Relaxed structures from a DFT study of interstitial O near the interface of amorphous Al2O3 on β-Ga2O3(-201)

They can include metastable forms and reference structures, such as a clean host or a free molecule. Learned potentials proposed many of the starting structures, and made any amorphous part.

A periodic cell (Al48Ga60O163, charge -2), relaxed in HSE06:
271
Lattice="10.5862 0 0 0.3246 10.5813 0 0 0 25.3893" pbc="T T T"
Al 0.456 9.91 0
Ga 5.966 8.661 0.105
Ga 3.686 6.606 0.232
Ga 9.864 2.22 0.344
Ga 7.81 0.132 0.4
Ga 1.705 4.199 0.454
O 5.457 6.91 0.747
O 3.389 4.816 0.825
O 0.983 2.629 1.044
O 0.42 5.487 1.037
O 7.633 9.034 0.961
O 9.584 0.435 1.141
O 8.413 6.11 1.13
O 4.769 9.935 1.062
O 6.654 1.435 1.229
O 3.899 1.889 1.249
O 6.195 4.006 1.174
O 2.615 7.669 1.254
O 10.502 8.46 1.257
O 1.833 10.397 1.266
O 8.78 3.366 1.361
Ga 6.453 5.85 2.012
Ga 4.359 3.727 2.147
Ga 8.705 7.99 2.135
Ga 3.221 9.256 2.119
Ga 2.071 1.574 2.2
Ga 1.047 7.17 2.231
Ga 5.058 0.811 2.487
Ga 7.254 2.875 2.518
Ga 9.376 4.92 2.457
Ga 10.855 10.084 2.592
O 2.745 3.188 3.131
O 4.932 5.311 3.115
O 7.128 7.333 3.101
O 3.263 0.334 3.22
O 9.912 6.698 3.214
O 7.677 4.633 3.332
O 0.634 1.05 3.448
O 5.535 2.496 3.391
O 2.088 6.004 3.401
O 4.295 8.155 3.373
O 1.487 8.802 3.369
O 9.282 9.396 3.396
O 6.52 10.172 3.357
O 8.375 1.704 3.523
O 10.542 3.888 3.5
Ga 3.784 6.483 3.969
Ga 5.995 8.507 3.964
Ga 7.819 0.054 4.098
Ga 10.021 2.237 4.148
Ga 1.659 4.338 4.06
Ga 3.121 0.472 5.087
Ga 9.775 6.887 5.096
Ga 7.614 4.754 5.202
Ga 1.375 8.922 5.22
O 4.878 0.725 5.363
Ga 5.516 2.453 5.472
O 9.336 5.204 5.626
O 7.263 3.045 5.663
O 0.879 7.243 5.694
O 3.064 9.367 5.691
O 5.865 8.612 5.845
O 7.673 0.109 5.902
O 1.569 4.472 5.917
O 3.692 6.557 5.866
O 10.816 10.144 5.943
O 2.126 1.678 6.009
O 10.008 2.412 5.958
O 4.312 3.741 6.005
O 6.448 5.909 5.973
O 8.628 8.002 5.968
Ga 6.205 10.368 6.77
Ga 10.385 4.15 6.897
Ga 1.934 6.22 6.949
Ga 4.083 8.313 6.931
Ga 9.227 9.607 6.946
Ga 0.497 1.14 6.974
Ga 2.76 3.205 7.042
Ga 4.907 5.308 6.984
Ga 7.073 7.444 6.979
Ga 8.025 2.101 7.233
O 6.103 1.591 7.268
O 9.327 0.773 7.913
O 8.861 3.726 7.894
O 2.51 7.787 7.938
O 4.687 9.88 7.9
O 0.984 2.922 7.997
O 3.136 5.024 7.998
O 0.383 5.685 7.969
O 5.274 7.109 7.977
O 7.411 9.248 7.964
O 1.553 0.069 8.203
O 10.257 8.528 8.197
O 3.783 2.211 8.347
O 5.942 4.288 8.259
O 8.076 6.409 8.267
Ga 3.258 0.514 8.743
Ga 1.359 8.984 8.748
Ga 5.615 2.529 8.847
Ga 9.784 6.843 8.763
Ga 7.636 4.69 8.851
O 7.481 2.086 9.139
Ga 8.966 1.069 9.822
Ga 0.762 3.056 9.847
Ga 5.162 7.239 9.845
Ga 7.309 9.38 9.825
Ga 2.99 5.14 9.865
O 0.195 1.389 10.341
O 2.454 3.49 10.441
O 6.841 7.701 10.419
O 8.981 9.872 10.369
O 4.673 5.581 10.458
O 5.832 0.005 10.632
O 3.084 0.628 10.621
O 9.666 7.003 10.646
O 3.994 8.434 10.618
O 1.225 9.11 10.616
O 5.311 2.754 10.746
O 10.207 4.24 10.69
O 7.503 4.852 10.726
O 1.836 6.347 10.665
O 8.298 1.89 11.401
Ga 1.269 0.332 11.569
Ga 10.037 8.805 11.615
Ga 4.599 9.988 11.627
Ga 3.523 2.421 11.653
Ga 5.697 4.517 11.746
Ga 0.264 5.793 11.679
Ga 7.878 6.641 11.687
Ga 2.426 7.9 11.652
Ga 6.443 1.504 11.76
Ga 8.7 3.716 11.841
O 1.952 1.829 12.61
O 8.505 8.192 12.632
O 10.622 10.368 12.587
O 4.098 3.975 12.69
O 6.305 6.103 12.694
O 2.831 9.63 12.656
O 4.678 1.179 12.757
O 9.101 5.469 12.816
O 0.659 7.575 12.768
O 6.881 3.393 12.866
O 1.297 4.735 12.888
O 5.634 8.918 12.855
O 3.433 6.88 12.965
O 7.338 0.426 13.073
O 9.75 2.77 13.127
Ga 9.083 1.049 13.164
Ga 0.898 3.045 13.462
Ga 2.965 5.186 13.469
Ga 5.134 7.276 13.468
Ga 7.329 9.29 13.456
Al 2.773 9.754 14.416
Al 4.658 1.224 14.551
Al 6.84 3.437 14.628
Al 9.113 5.513 14.633
Al 0.538 7.654 14.572
O 4.421 10.17 14.966
O 1.29 0.273 15.143
O 9.063 1.02 15.144
O 6.252 1.814 15.097
O 10.753 5.996 15.13
O 2.136 8.259 15.143
O 8.492 3.927 15.188
O 0.812 2.983 15.302
O 5.623 4.592 15.279
O 2.866 5.066 15.282
O 7.993 6.705 15.344
O 5.308 7.395 15.32
O 7.239 9.456 15.299
O 3.521 2.322 15.394
O 9.971 8.766 15.379
Al 1.863 1.72 16.039
Al 6.414 6.133 15.986
Al 7.34 0.674 16.069
Al 4.044 3.922 16.124
Al 10.494 10.387 16.093
Al 9.631 2.725 16.202
Al 5.542 9.06 16.176
Al 1.342 5.139 16.437
Al 8.453 8.315 16.428
Al 2.314 8.312 16.938
O 5.625 0.098 17.092
O 0.094 1.369 17.111
O 7.982 2.221 17.126
O 10.462 4.184 17.206
O 8.714 10.193 17.212
O 1.496 6.784 17.346
O 6.72 8.031 17.346
O 3.92 9.036 17.268
O 6.92 5.249 17.425
O 1.014 9.45 17.43
O 2.654 4.194 17.453
O 2.583 1.019 17.566
O 5.089 3.517 17.697
O 9.3 7.2 17.711
Al 4.071 0.122 17.927
Al 6.967 3.402 18.108
Al 1.04 0.403 18.27
Al 8.206 5.948 18.37
Al 3.809 4.117 18.744
Al 0.322 7.42 18.68
Al 7.789 0.563 18.772
Al 10.203 4.106 18.927
O 8.454 4.261 19.004
Al 6.625 8.274 19.109
O 6.612 1.919 19.189
O 10.692 5.748 19.562
O 2.102 7.903 19.634
O 4.349 0.445 19.675
O 4.169 5.562 19.678
O 7.479 6.813 19.727
O 4.921 8.344 19.712
O 7.549 9.64 19.675
O 1.155 0.17 19.942
O 9.139 0.687 19.86
O 0.451 2.876 19.867
O 10.302 8.584 19.914
O 3.475 2.943 20.018
Al 3.608 7.18 20.12
Al 5.204 2.065 20.29
Al 1.924 3.06 20.827
Al 1.226 9.104 20.839
Al 9.05 9.613 20.841
Al 4.41 9.712 20.797
Al 10.513 1.269 20.89
O 5.801 3.714 20.988
Al 0.315 5.813 21.308
Al 5.023 5.293 21.352
Al 7.983 6.492 21.394
O 1.655 4.65 21.675
O 9.229 5.229 21.832
O 4.094 6.863 21.799
O 2.914 9.426 21.764
O 8.645 8.027 21.912
O 10.593 10.238 21.895
O 5.394 1.471 21.982
O 1.565 1.814 21.956
O 0.903 7.308 21.999
O 6.405 6.232 22.07
O 5.549 9.318 22.072
O 9.485 2.2 22.22
O 8.143 10.55 22.29
Al 6.167 0.066 22.74
Al 5.606 3.126 22.785
O 4.287 4.406 22.779
Al 5.486 7.645 22.817
Al 8.881 3.719 22.897
Al 9.259 0.634 23.203
Al 2.642 4.742 23.174
O 7.192 3.688 23.506
Al 3.117 9.404 23.557
Al 1.742 1.7 23.68
Al 0.991 7.355 23.729
Al 8.632 8.271 23.664
O 6.92 7.951 23.965
O 3.07 0.524 24.101
O 2.062 3.389 24.146
O 2.213 6.124 24.203
O 9.874 7.018 24.218
O 4.283 8.16 24.169
O 1.535 8.938 24.236
O 0.237 1.005 24.334
O 5.282 2.398 24.418
O 9.761 4.135 24.38
O 9.425 9.706 24.362
O 6.225 10.486 24.489
O 8.268 1.642 24.649
Al 4.517 0.941 25.174
Al 6.829 2.856 25.183
Al 9.605 5.632 25.279

A periodic cell (Al48Ga60O163, charge -2), relaxed in HSE06:
271
Lattice="10.5862 0 0 0.3246 10.5813 0 0 0 25.3893" pbc="T T T"
Al 0.46 9.917 0.002
Ga 5.971 8.67 0.102
Ga 3.687 6.617 0.23
Ga 9.869 2.224 0.344
Ga 7.816 0.139 0.398
Ga 1.707 4.203 0.457
O 5.46 6.918 0.749
O 3.388 4.825 0.832
O 0.416 5.487 1.045
O 7.63 9.049 0.974
O 9.592 0.438 1.144
O 0.984 2.637 1.058
O 8.423 6.137 1.122
O 4.772 9.943 1.071
O 6.654 1.44 1.23
O 3.891 1.896 1.247
O 6.201 4.011 1.167
O 2.619 7.672 1.266
O 10.51 8.459 1.265
O 1.838 10.399 1.279
O 8.795 3.377 1.366
Ga 6.459 5.861 2.007
Ga 4.356 3.737 2.146
Ga 8.71 7.989 2.13
Ga 3.228 9.259 2.13
Ga 2.078 1.579 2.208
Ga 1.055 7.173 2.247
Ga 9.4 4.93 2.438
Ga 5.059 0.815 2.469
Ga 7.255 2.892 2.509
Ga 10.866 10.082 2.595
O 2.745 3.194 3.142
O 4.942 5.314 3.12
O 7.131 7.345 3.104
O 3.272 0.341 3.235
O 9.919 6.691 3.233
O 7.684 4.675 3.293
O 5.526 2.503 3.374
O 2.093 6.002 3.416
O 4.298 8.156 3.382
O 1.491 8.801 3.386
O 9.288 9.395 3.388
O 6.507 10.191 3.382
O 0.638 1.052 3.457
O 8.386 1.705 3.488
O 10.539 3.904 3.528
Ga 3.792 6.481 3.982
Ga 5.996 8.513 3.969
Ga 7.827 0.056 4.061
Ga 10.022 2.244 4.126
Ga 1.665 4.34 4.086
Ga 3.121 0.476 5.103
Ga 9.786 6.86 5.119
Ga 7.591 4.818 5.151
Ga 1.387 8.908 5.239
O 4.868 0.765 5.42
Ga 5.512 2.496 5.428
O 7.267 3.088 5.505
O 9.308 5.188 5.69
O 0.883 7.228 5.713
O 3.076 9.367 5.702
O 5.877 8.642 5.845
O 7.738 0.168 5.876
O 1.543 4.455 5.941
O 3.69 6.554 5.876
O 8.629 8.008 5.94
O 2.094 1.687 5.998
O 9.932 2.383 5.961
O 4.303 3.755 6.003
O 6.428 5.928 5.973
O 10.828 10.138 5.955
Ga 6.223 10.415 6.789
Ga 8.133 2.029 6.904
Ga 4.092 8.313 6.947
Ga 9.242 9.582 6.943
Ga 0.515 1.116 7.004
Ga 2.752 3.199 7.047
Ga 10.324 4.122 6.983
Ga 4.896 5.311 7.004
Ga 1.924 6.195 6.969
Ga 7.066 7.465 6.969
O 6.255 1.679 7.197
O 9.313 0.78 7.904
O 2.511 7.769 7.942
O 7.431 9.251 7.919
O 4.721 9.887 7.905
O 0.954 2.904 8.006
O 8.751 3.545 7.985
O 3.129 5.001 8.011
O 0.35 5.656 7.99
O 5.275 7.102 7.989
O 1.581 0.031 8.185
O 8.105 6.394 8.209
O 10.271 8.514 8.19
O 3.823 2.153 8.289
O 5.947 4.249 8.26
Ga 3.268 0.482 8.783
Ga 5.63 2.474 8.811
Ga 7.614 4.733 8.835
Ga 9.785 6.849 8.795
Ga 1.371 8.962 8.773
O 7.12 1.426 9.426
Ga 8.996 1.013 9.784
Ga 7.29 9.408 9.786
Ga 0.777 3.03 9.891
Ga 3.005 5.118 9.895
Ga 5.158 7.243 9.882
O 0.236 1.334 10.28
O 2.49 3.45 10.427
O 6.868 7.687 10.362
O 8.981 9.835 10.362
O 4.691 5.561 10.456
O 3.047 0.607 10.627
O 3.961 8.407 10.643
O 1.212 9.088 10.626
O 10.242 4.245 10.707
O 7.521 4.867 10.696
O 1.837 6.328 10.669
O 9.666 7 10.656
O 6.036 10.4 10.683
O 5.315 2.746 10.752
Ga 6.59 1.401 11.341
O 8.451 1.986 11.32
Ga 1.258 0.326 11.573
Ga 10.023 8.809 11.632
Ga 3.543 2.388 11.696
Ga 0.272 5.795 11.698
Ga 7.867 6.668 11.685
Ga 2.414 7.878 11.671
Ga 4.536 9.978 11.719
Ga 5.719 4.492 11.763
Ga 8.713 3.769 11.877
O 1.906 1.842 12.591
O 8.482 8.219 12.633
O 10.601 10.386 12.58
O 4.115 3.962 12.708
O 6.297 6.124 12.668
O 2.791 9.611 12.68
O 4.556 1.121 12.768
O 9.118 5.506 12.825
O 0.654 7.572 12.778
O 7.327 0.479 12.892
O 6.968 3.498 12.866
O 1.31 4.735 12.902
O 5.603 8.906 12.91
O 3.43 6.866 12.985
Ga 9.068 1.089 13.136
O 9.734 2.809 13.191
Ga 7.302 9.364 13.404
Ga 0.892 3.052 13.481
Ga 2.978 5.17 13.484
Ga 5.133 7.259 13.495
Al 2.768 9.753 14.438
Al 4.651 1.22 14.528
Al 6.854 3.434 14.607
Al 9.114 5.514 14.645
Al 0.543 7.648 14.584
O 4.412 10.169 14.996
O 9.038 1.012 15.124
O 6.259 1.805 15.058
O 10.757 5.991 15.142
O 1.282 0.275 15.151
O 8.49 3.937 15.226
O 2.137 8.255 15.159
O 0.823 2.991 15.323
O 5.63 4.579 15.279
O 2.875 5.062 15.297
O 7.991 6.705 15.35
O 5.304 7.382 15.345
O 7.235 9.494 15.26
O 3.527 2.318 15.403
O 9.972 8.762 15.377
Al 1.871 1.72 16.04
Al 6.414 6.117 15.981
Al 7.331 0.673 16.057
Al 4.051 3.915 16.128
Al 10.478 10.389 16.084
Al 9.63 2.732 16.209
Al 5.544 9.069 16.168
Al 1.346 5.131 16.445
Al 8.45 8.322 16.416
Al 2.319 8.309 16.953
O 5.631 0.108 17.095
O 0.077 1.363 17.111
O 7.976 2.207 17.14
O 10.463 4.185 17.217
O 8.716 10.191 17.199
O 6.735 8.063 17.338
O 3.923 9.037 17.283
O 6.907 5.259 17.437
O 1.5 6.779 17.356
O 1.008 9.44 17.437
O 2.652 4.189 17.464
O 2.575 1.018 17.57
O 5.089 3.518 17.704
O 9.3 7.206 17.708
Al 4.071 0.128 17.922
Al 6.964 3.408 18.11
Al 1.03 0.398 18.264
Al 8.203 5.958 18.366
Al 3.81 4.124 18.748
Al 0.317 7.433 18.67
Al 7.792 0.585 18.753
Al 10.2 4.118 18.933
O 8.45 4.271 19.006
Al 6.632 8.294 19.099
O 6.612 1.933 19.199
O 10.69 5.76 19.565
O 2.11 7.918 19.637
O 4.349 0.454 19.674
O 4.171 5.57 19.683
O 7.479 6.829 19.722
O 4.931 8.351 19.716
O 7.552 9.66 19.67
O 1.152 0.182 19.941
O 9.137 0.7 19.855
O 0.446 2.889 19.877
O 10.304 8.594 19.914
O 3.476 2.953 20.027
Al 3.614 7.19 20.117
Al 5.202 2.072 20.29
Al 1.923 3.07 20.828
Al 1.229 9.116 20.833
Al 9.05 9.628 20.829
Al 4.412 9.721 20.794
Al 10.511 1.28 20.884
O 5.799 3.724 20.995
Al 0.317 5.826 21.307
Al 5.023 5.303 21.354
Al 7.984 6.504 21.386
O 1.654 4.66 21.68
O 9.229 5.241 21.833
O 4.096 6.875 21.802
O 2.916 9.439 21.764
O 8.646 8.038 21.906
O 10.592 10.251 21.895
O 5.392 1.48 21.985
O 1.567 1.824 21.958
O 0.909 7.319 21.999
O 6.408 6.242 22.07
O 5.545 9.329 22.077
O 9.484 2.21 22.223
O 8.143 10.556 22.296
Al 6.166 0.076 22.74
Al 5.604 3.136 22.782
O 4.288 4.42 22.786
Al 5.489 7.654 22.815
Al 8.881 3.731 22.894
Al 9.262 0.642 23.199
Al 2.642 4.751 23.176
O 7.192 3.693 23.506
Al 3.121 9.413 23.553
Al 1.743 1.709 23.678
Al 0.997 7.367 23.726
Al 8.635 8.286 23.654
O 6.925 7.963 23.966
O 3.069 0.531 24.103
O 2.063 3.397 24.151
O 2.213 6.132 24.21
O 9.881 7.034 24.214
O 4.286 8.168 24.174
O 1.541 8.948 24.24
O 0.24 1.015 24.34
O 5.278 2.408 24.418
O 9.762 4.149 24.378
O 9.428 9.715 24.367
O 6.222 10.495 24.491
O 8.27 1.652 24.656
Al 4.514 0.952 25.168
Al 6.827 2.862 25.174
Al 9.61 5.649 25.27

A periodic cell (Al48Ga60O163, charge +2), relaxed in HSE06:
271
Lattice="10.5862 0 0 0.3246 10.5813 0 0 0 25.3893" pbc="T T T"
Al 0.465 9.934 -0.002
Ga 5.971 8.672 0.091
Ga 3.672 6.648 0.18
Ga 9.881 2.252 0.324
Ga 7.835 0.129 0.402
Ga 1.689 4.226 0.417
O 3.372 4.846 0.814
O 5.441 6.931 0.756
O 7.596 9.07 1.032
O 0.99 2.664 1.078
O 6.221 3.996 1.149
O 0.398 5.506 1.06
O 4.77 9.937 1.095
O 9.595 0.457 1.168
O 3.892 1.897 1.227
O 8.387 6.099 1.152
O 6.658 1.407 1.276
O 2.613 7.669 1.275
O 10.474 8.475 1.304
O 1.852 10.409 1.298
O 8.84 3.347 1.448
Ga 6.45 5.865 1.963
Ga 4.339 3.746 2.056
Ga 3.218 9.26 2.119
Ga 2.09 1.582 2.197
Ga 1.034 7.165 2.211
Ga 8.693 8.008 2.154
Ga 5.079 0.772 2.385
Ga 7.274 2.874 2.461
Ga 9.374 4.928 2.462
Ga 10.84 10.084 2.592
O 4.945 5.293 3.1
O 7.128 7.324 3.116
O 2.776 3.188 3.157
O 9.884 6.693 3.247
O 3.329 0.369 3.277
O 5.516 2.504 3.334
O 7.676 4.586 3.379
O 2.067 6.024 3.425
O 4.284 8.175 3.394
O 1.463 8.805 3.382
O 0.644 1.043 3.465
O 9.255 9.438 3.459
O 6.446 10.247 3.532
O 10.529 3.933 3.572
O 8.314 1.767 3.654
Ga 3.784 6.482 3.899
Ga 5.996 8.502 3.93
Ga 1.672 4.345 4.036
Ga 7.791 0.089 4.14
Ga 10.035 2.25 4.06
Ga 3.191 0.475 5.12
Ga 9.747 6.847 5.103
Ga 5.37 2.618 5.169
Ga 7.569 4.705 5.209
Ga 1.341 8.93 5.204
O 4.886 0.944 5.736
O 9.26 5.181 5.742
O 0.825 7.263 5.744
O 3.027 9.392 5.693
O 7.047 3.029 5.846
O 3.667 6.58 5.838
O 5.886 8.635 5.832
O 9.944 2.365 5.939
O 1.509 4.471 5.919
O 6.42 5.899 5.949
O 8.611 8.026 5.947
O 7.632 0.285 6.031
O 2.089 1.675 5.963
O 4.242 3.809 5.955
O 10.778 10.148 5.999
Ga 8.3 2.018 6.843
Ga 6.19 10.3 6.809
Ga 2.675 3.234 6.939
Ga 4.847 5.371 6.92
Ga 1.896 6.21 6.929
Ga 7.063 7.413 6.925
Ga 4.034 8.278 6.875
Ga 0.555 1.101 6.967
Ga 10.325 4.14 6.969
Ga 9.237 9.549 6.972
O 4.612 9.832 7.804
O 9.258 0.785 8
O 0.919 2.886 7.974
O 8.739 3.527 7.978
O 3.126 5.015 7.978
O 0.372 5.629 8.005
O 5.284 7.12 7.954
O 2.501 7.745 7.95
O 7.451 9.206 7.951
O 1.525 0.041 8.234
O 3.675 2.18 8.208
O 5.918 4.321 8.203
O 8.102 6.395 8.226
O 10.249 8.501 8.237
O 6.322 1.277 8.443
Ga 3.242 0.458 8.736
Ga 7.612 4.721 8.814
Ga 9.806 6.803 8.796
Ga 1.369 8.934 8.777
Ga 5.217 2.825 8.893
O 5.517 0.541 9.369
Ga 0.828 3.073 9.835
Ga 2.987 5.198 9.843
Ga 5.181 7.29 9.82
Ga 7.613 9.181 9.778
Ga 9.204 0.976 9.867
O 0.331 1.391 10.381
O 2.535 3.496 10.379
O 4.688 5.619 10.413
O 6.885 7.677 10.417
O 9.16 9.83 10.404
O 6.199 0.092 10.486
O 3.176 0.619 10.623
O 10.26 4.274 10.614
O 4.053 8.49 10.638
O 1.299 9.101 10.639
O 8.073 2.177 10.671
O 5.304 2.83 10.73
O 7.496 4.9 10.678
O 1.842 6.372 10.655
O 9.688 7.005 10.657
Ga 1.348 0.317 11.612
Ga 3.54 2.471 11.691
Ga 8.734 3.714 11.671
Ga 5.701 4.606 11.742
Ga 0.291 5.79 11.697
Ga 7.929 6.639 11.726
Ga 2.473 7.882 11.663
Ga 10.144 8.75 11.701
Ga 6.559 1.714 11.809
Ga 4.516 10.003 11.791
O 2.006 1.839 12.611
O 8.542 8.216 12.63
O 10.731 10.325 12.621
O 4.778 1.162 12.694
O 4.139 4.006 12.683
O 6.344 6.125 12.692
O 2.855 9.631 12.704
O 7.561 0.46 12.797
O 9.754 2.605 12.829
O 6.946 3.359 12.786
O 1.337 4.7 12.841
O 9.146 5.438 12.77
O 0.707 7.554 12.798
O 5.738 8.961 12.769
O 3.496 6.882 12.939
Ga 9.253 0.933 13.366
Ga 0.854 3.032 13.41
Ga 7.408 9.382 13.437
Ga 2.982 5.2 13.489
Ga 5.188 7.329 13.462
Al 4.682 1.222 14.546
Al 2.78 9.753 14.487
Al 6.908 3.418 14.604
Al 9.156 5.524 14.612
Al 0.572 7.662 14.634
O 4.458 10.158 14.899
O 6.314 1.775 14.966
O 1.296 0.289 15.144
O 8.578 3.905 15.064
O 0.206 5.99 15.11
O 9.093 0.998 15.185
O 0.759 2.947 15.225
O 5.678 4.569 15.224
O 2.167 8.256 15.185
O 2.895 5.077 15.283
O 8.025 6.708 15.302
O 5.36 7.416 15.29
O 7.274 9.521 15.254
O 3.539 2.329 15.351
O 9.987 8.783 15.402
Al 6.45 6.118 15.94
Al 1.86 1.745 16.028
Al 7.31 0.71 16.128
Al 4.073 3.919 16.117
Al 9.652 2.767 16.221
Al 5.569 9.079 16.171
Al 10.501 10.383 16.187
Al 8.469 8.314 16.442
Al 1.372 5.17 16.464
O 5.625 0.161 17.021
O 7.957 2.313 17.008
Al 2.337 8.331 17.006
O 0.108 1.406 17.123
O 10.489 4.194 17.188
O 3.953 9.076 17.241
O 8.712 10.236 17.242
O 1.494 6.799 17.344
O 6.749 8.092 17.328
O 2.663 4.18 17.429
O 6.948 5.266 17.388
O 1.042 9.498 17.444
O 2.606 1.056 17.547
O 5.104 3.533 17.667
O 9.31 7.202 17.703
Al 4.092 0.159 17.914
Al 6.98 3.414 18.088
Al 1.075 0.458 18.291
Al 8.227 5.94 18.367
Al 3.818 4.114 18.734
Al 0.323 7.406 18.7
Al 7.789 0.513 18.849
Al 10.218 4.096 18.921
O 8.467 4.247 18.973
O 6.635 1.904 19.144
Al 6.627 8.252 19.114
O 10.689 5.74 19.556
O 2.115 7.913 19.593
O 4.379 0.437 19.656
O 4.169 5.56 19.665
O 7.485 6.793 19.718
O 4.924 8.332 19.701
O 7.547 9.61 19.709
O 0.463 2.86 19.849
O 9.142 0.671 19.901
O 10.312 8.58 19.917
O 1.167 0.175 19.953
O 3.487 2.926 19.994
Al 3.607 7.173 20.117
Al 5.224 2.058 20.269
Al 1.938 3.052 20.81
Al 1.24 9.105 20.83
Al 4.418 9.705 20.783
Al 10.527 1.264 20.907
Al 9.068 9.582 20.868
O 5.811 3.709 20.956
Al 5.028 5.289 21.333
Al 0.322 5.802 21.304
Al 7.987 6.475 21.392
O 1.662 4.641 21.658
O 2.918 9.413 21.749
O 9.24 5.217 21.84
O 4.092 6.854 21.797
O 1.564 1.814 21.947
O 8.658 8.008 21.911
O 10.606 10.224 21.919
O 5.418 1.463 21.963
O 0.915 7.301 21.988
O 6.407 6.227 22.068
O 5.538 9.311 22.078
O 9.492 2.191 22.24
O 8.149 10.512 22.327
Al 6.163 0.053 22.738
Al 5.607 3.124 22.744
O 4.289 4.394 22.755
Al 5.486 7.634 22.808
Al 8.888 3.717 22.894
Al 9.265 0.627 23.202
Al 2.648 4.744 23.151
O 7.19 3.684 23.48
Al 3.107 9.396 23.536
Al 1.734 1.708 23.664
Al 0.982 7.357 23.716
Al 8.63 8.288 23.651
O 6.923 7.96 23.974
O 3.05 0.518 24.089
O 2.053 3.396 24.137
O 2.197 6.116 24.205
O 9.868 7.03 24.23
O 4.27 8.148 24.178
O 1.531 8.936 24.251
O 0.236 1.018 24.355
O 5.269 2.406 24.396
O 9.736 4.118 24.423
O 9.415 9.716 24.402
O 6.199 10.489 24.496
O 8.255 1.663 24.685
Al 4.487 0.961 25.119
Al 6.819 2.863 25.118
Al 9.586 5.647 25.28
